First-principles data

DFT-r2SCAN run on rhombohedral HfIn₆Lu₂₁N₂₈ in R-3, rhombohedral, point defect Hᵢ finished: H–host binding energy for a single guest atom = -1.12 eV, ΔV_rel(H_i) = 4.0 Å3, change in total cell magnetisation on addition of one hydrogen atom = 0.00 μB
r2SCAN+U run on rhombohedral Al₂CeNdO₆ in R32, rhombohedral, point defect Hᵢ (remark: may include the filling of a band) finished: H–host binding energy for a single guest atom = -3.44 eV
DFT-r2SCAN run on hexagonal C₂MoTa in P6₃/mmc, hexagonal, point defect Hᵢ finished: H–host binding energy for a single guest atom = -1.94 eV, ΔV_rel(H_i) = 2.5 Å3, change in total cell magnetisation on addition of one hydrogen atom = 0.00 μB
DFT-r2SCAN run on Nb5C4N in I4/m, interstitial H finished: H–host binding energy for a single guest atom = -1.77 eV, ΔV_rel(H_i) = 6.9 Å3, change in total cell magnetisation on addition of one hydrogen atom = 0.00 μB
DFT-r2SCAN run on cubic Ni₁₆Si₇Sm₆ in Fm-3m, cubic, point defect Hᵢ (remark: 4f moments left out) finished: H–host binding energy for a single guest atom = 1.36 eV, ΔV_rel(H_i) = 0.3 Å3, change in total cell magnetisation on addition of one hydrogen atom = -6.87 μB
DFT-r2SCAN run on tetragonal ordered RhIn₀.₅Ga₀.₅ in P4/mmm, tetragonal, point defect Hᵢ finished: H–host binding energy for a single guest atom = -0.83 eV, ΔV_rel(H_i) = 4.7 Å3, change in total cell magnetisation on addition of one hydrogen atom = 0.00 μB
DFT-r2SCAN run on rhombohedral B₈C₄Nb₃Ti₅ in R-3m, rhombohedral, point defect Hᵢ (remark: in a cell of 60 atoms) finished: H–host binding energy for a single guest atom = -1.34 eV, ΔV_rel(H_i) = 2.8 Å3
DFT-r2SCAN run on tetragonal B₅Mo₃Nb in I4₁/amd, tetragonal, point defect Hᵢ finished: H–host binding energy for a single guest atom = -1.20 eV, ΔV_rel(H_i) = 3.0 Å3, change in total cell magnetisation on addition of one hydrogen atom = 0.00 μB
DFT-r2SCAN run on rhombohedral B₆Co₁₂La in R-3m, rhombohedral, point defect Hᵢ finished: H–host binding energy for a single guest atom = 0.11 eV, ΔV_rel(H_i) = 2.0 Å3, change in total cell magnetisation on addition of one hydrogen atom = -0.21 μB, net magnetic moment reduction caused by one added H atom = 0.21 μB
DFT-r2SCAN run on tetragonal BCo in I4₁/amd, tetragonal, point defect Hᵢ finished: H–host binding energy for a single guest atom = -0.95 eV, ΔV_rel(H_i) = 2.1 Å3, change in total cell magnetisation on addition of one hydrogen atom = -0.43 μB
DFT-r2SCAN run on orthorhombic HfN₃Ti₂ in Pnma, orthorhombic, point defect Hᵢ finished: H–host binding energy for a single guest atom = -1.96 eV, ΔV_rel(H_i) = 3.0 Å3, change in total cell magnetisation on addition of one hydrogen atom = 0.00 μB
r2SCAN+rVV10 run on tetragonal HfMgPt₂Sb₂ in P-4m2, tetragonal, point defect Hᵢ finished: H–host binding energy for a single guest atom = -1.13 eV, ΔV_rel(H_i) = 1.9 Å3
DFT-r2SCAN run on cubic CuNi₃Si₈ in Pm-3m, cubic, point defect Hᵢ finished: H–host binding energy for a single guest atom = -1.36 eV, ΔV_rel(H_i) = 1.0 Å3, change in total cell magnetisation on addition of one hydrogen atom = 0.00 μB
DFT-r2SCAN run on PrFe4As12 in Im-3, interstitial H (remark: 4f moments left out) finished: H–host binding energy for a single guest atom = -0.32 eV, ΔV_rel(H_i) = 2.0 Å3, change in total cell magnetisation on addition of one hydrogen atom = -0.95 μB
DFT-r2SCAN run on orthorhombic AgPt₃Sn₄ in Cmce, orthorhombic, point defect Hᵢ finished: H–host binding energy for a single guest atom = -0.73 eV, ΔV_rel(H_i) = 5.1 Å3, change in total cell magnetisation on addition of one hydrogen atom = 0.00 μB
DFT-r2SCAN run on YZr2V3N3 in Pmm2, interstitial H finished: H–host binding energy for a single guest atom = 0.93 eV, ΔV_rel(H_i) = -0.3 Å3, change in total cell magnetisation on addition of one hydrogen atom = 0.19 μB